Calculated properties

Q: What does PET-OMat-S (machine-learned potential) give for VWO5 in Cm?
A: The volume is 13.4 Å³/atom.

Task: estimate the r2SCAN meta-GGA result for ordered Hf$_{0.5}$Zr$_{0.5}$Mo$_2$O$_8$ in C2, no. 5 (+0.5% equibiaxial strain in (001)).
Answer: mean electron mass 1.64 m_e